Computed values

formula & space group & system & functional & remark & result \\
\hline
non-crystalline SiOCN with 11 atom % H (represented by Si₄₀O₄₀N₁₈C₁₀H₁₄) & - & one H2O molecule, at one cell's lowest site, centred 2.18 Å from the nearest atom of the undisturbed glass, closest contact O to H 2.04 Å & r2SCAN+rVV10 & not checked against measurements; the glass is a bond-switching model; for the intact gas, which may also react with the glass & solution energy (from the free gas, negative if bound) -0.71 eV; zero-point correction to the solution energy 0.08 eV \\
TiSi & Pnma & B trapped at a vacancy of Ti, B next to 3 Si and 6 Ti, host Si displaced off the lattice sites, including the vacancy's formation, B taken from B2H6 with release of H2, removed Ti referred to the pure element & RPBE on rescaled r2SCAN geometries & not checked against measurements & solution energy (without zero-point energy) 3.45 eV; solution energy (with zero-point energy from r2SCAN) 3.12 eV \\
tantalum carbide (TaC) & #225 & F bound to the C vacancy, F next to 6 Ta and 12 C, including the vacancy's formation, F taken from F2 gas, removed C referred to the pure element & PBEsol on rescaled r2SCAN geometries & not checked against measurements & solution energy (without zero-point energy) -1.36 eV; solution energy (with zero-point energy from r2SCAN) -1.36 eV \\
tungsten nitride (WN) & #221 & F bound to the W vacancy, F next to 3 W, host N displaced off the lattice sites, including the vacancy's formation, F taken from F2 gas, removed W referred to the pure element & DFT (r2SCAN) & not checked against measurements & solution energy (without zero-point energy) -0.45 eV; solution energy (with zero-point energy) -0.43 eV \\
AuAl₂ intermetallic & #225 & fluorine interstitial, most stable site, F taken from F2 gas & RPBE on rescaled r2SCAN geometries & not checked against measurements & solution energy (without zero-point energy) -1.54 eV; solution energy (with zero-point energy from r2SCAN) -1.51 eV \\
fluorosilicate glass (SiOF) with 7% F (modelled as Si36F8O68) & - & one He atom, at one cell's lowest site, centred 3.17 Å from the nearest atom of the undisturbed glass, closest contact He to O 3.18 Å & r2SCAN+rVV10 & not checked against measurements; the glass is a bond-switching model & solution energy (from the free gas, negative if bound) -0.05 eV; zero-point correction to the solution energy 0.01 eV \\
Nb & #229 & ruthenium interstitial & PBEsol on r2SCAN geometries & not checked against measurements & solution energy (against bulk Ru) 2.77 eV \\
hydrogenated amorphous silicon, with 10% H (modelled as H12Si108) & - & one Ar atom, at one cell's lowest site, centred 2.48 Å from the nearest atom of the undisturbed glass, closest contact Ar to H 2.63 Å & r2SCAN+rVV10 & not checked against measurements; a learned potential made the glass & solution energy (from the free gas, negative if bound) -0.14 eV; zero-point correction to the solution energy 0.01 eV \\
an extra Nb atom in amorphous Ti42C17N41 & - & relaxed from the largest voids, mean over sites & RPBE on r2SCAN geometries & not checked against measurements; a learned potential made the glass & solution energy (against bulk Nb) -0.69 eV \\
Na atom inserted into amorphous ZrO₂ & - & charge +1, Fermi level at mid-gap, mean over cells' lowest sites & r2SCAN+rVV10 on r2SCAN geometries & not checked against measurements; a learned potential made the glass & solution energy (against bulk Na) -2.46 eV; solution energy (against a free Na atom) -3.60 eV \\
Be dissolved interstitially in a-SiCN:H with 39% H & - & charge 0, mean over cells' lowest sites & HSE06 on r2SCAN geometries & not checked against measurements; the glass is a bond-switching model & solution energy (against a free Be atom) -3.81 eV \\
Cd atom inserted into amorphous Al₂O₃ & - & charge +2, Fermi level at mid-gap, mean over cells' lowest sites & HSE06 on r2SCAN geometries & not checked against measurements; a learned potential made the glass & solution energy (against a free Cd atom) 0.04 eV \\
tungsten silicide (WSi₂) & #139 & silicon-site magnesium & PBEsol on r2SCAN geometries & not checked against measurements; may not be converged with the cell's size & solution energy (against bulk Mg and bulk Si) 1.44 eV \\
hydrogenated amorphous silicon carbide (SiC:H) with 42% H (modelled as Si40C44H60) & - & one H2 molecule, at one cell's lowest site, centred 2.74 Å from the nearest atom of the undisturbed glass, closest contact H to H 2.60 Å & r2SCAN on r2SCAN+rVV10 geometries & not checked against measurements; the glass is a bond-switching model & solution energy (from the free gas, negative if bound) -0.05 eV \\
K atom inserted into amorphous Al₃O₃N & - & charge +1, Fermi level at mid-gap, mean over cells' lowest sites & PBEsol on r2SCAN geometries & not checked against measurements; a learned potential made the glass; the glass settled further in some cells & solution energy (against bulk K) -0.23 eV; solution energy (against a free K atom) -1.16 eV \\
densified a-SiO₂ & - & one HCl molecule, at one cell's lowest site, centred 2.73 Å from the nearest atom of the undisturbed glass, closest contact H to O 1.70 Å & r2SCAN on r2SCAN+rVV10 geometries & not checked against measurements; the glass is a bond-switching model; for the intact gas, which may also react with the glass & solution energy (from the free gas, negative if bound) 0.24 eV \\
Mo atom inserted into amorphous HfSiO₄ & - & charge +2, Fermi level at mid-gap, mean over cells' lowest sites & r2SCAN+rVV10 on r2SCAN geometries & not checked against measurements; a learned potential made the glass & solution energy (against bulk Mo) 1.70 eV; solution energy (against a free Mo atom) -4.29 eV \\
Tl dissolved interstitially in a-SiCN:H with 39% H & - & charge +3, Fermi level at mid-gap, mean over cells' lowest sites & r2SCAN+rVV10 on r2SCAN geometries & not checked against measurements; the glass is a bond-switching model & solution energy (against bulk Tl) 5.87 eV; solution energy (against a free Tl atom) 3.52 eV \\
interstitial Ru atom in Si-rich hydrogenated amorphous silicon nitride (a-SiN:H) containing 13 at.% H & - & charge 0, mean over cells' lowest sites & r2SCAN+rVV10 on r2SCAN geometries & not checked against measurements; the glass is a bond-switching model & solution energy (against bulk Ru) 0.46 eV; solution energy (against a free Ru atom) -6.21 eV \\
TiAl₃ intermetallic & #139 & O bound to the Ti vacancy, O next to 3 Al and 1 Ti, including the vacancy's formation, O taken from H2O with release of H2, removed Ti referred to the pure element & RPBE on rescaled r2SCAN geometries & not checked against measurements & solution energy (without zero-point energy) 2.04 eV; solution energy (with zero-point energy from r2SCAN) 1.82 eV \\
Cu atom inserted into amorphous ZnSnO₃ & - & charge -1, Fermi level at mid-gap, mean over cells' lowest sites & DFT (r2SCAN) & not checked against measurements; a learned potential made the glass; charge or spin leaves the guest in some cells & solution energy (against bulk Cu) 1.03 eV; solution energy (against a free Cu atom) -2.87 eV \\
titanium nitride (TiN) & #225 & titanium-site sodium, rich limits set by the pure elements or spontaneous vacancies, ignoring other compounds & optB86b-vdW on r2SCAN geometries & not checked against measurements & solution energy (Ti-rich, Na from bulk Na) 2.25 eV; solution energy (N-rich, Na from bulk Na) -0.27 eV \\
titanium silicide (TiSi₂) & #70 & ruthenium interstitial & RPBE on r2SCAN geometries & not checked against measurements & solution energy (against bulk Ru) 2.24 eV \\
titanium aluminum nitride (TiAlN₂) & #141 & molybdenum interstitial, an ordered alloy & optB86b-vdW on r2SCAN geometries & not checked against measurements; it pushes an atom of Al off its site & solution energy (against bulk Mo) 9.28 eV \\